Computed values

Within DFT (PBEsol), Al5Te6 [C2/m] is found to have a mean distance between the aluminum site and the 6 closest atoms of 2.848 angstrom.
Al₂N₄TaZr [P2/m, No. 10] was studied in DFT (r2SCAN), where its mean distance between the aluminum site and the 6 closest atoms equals 2.040 angstrom.
Within DFT (r2SCAN), Al₂LuMg₃N₃O₃ [C2/m, No. 12] is found to have a mean distance between the aluminum site and the 6 closest atoms of 2.100 angstrom.
Within DFT (PBEsol), AlIn₄P₂Sb₃ [C2, No. 5] is found to have a mean distance between the aluminum site and the 6 closest atoms of 2.879 angstrom.